| Formula | Symmetry | Case | Theory | Result |
|---|---|---|---|---|
| ZnMoF6 | C2/m | sheet, 2 layers | HSE03 | ionization energy 7.6 eV |
| Sb₂STe₂ | - | tellurium-site arsenic (site 1 of 4) in a sheet, 1 of 8 replaced | r2SCAN | a 4.135 angstrom; b 7.170 angstrom; geometric thickness (center to center of the outermost atoms) 7.519 angstrom; doped-site bond distance d_avg, averaged over the 3 nearest neighbours 2.718 angstrom; relative variation of the area per atom -3.188 % |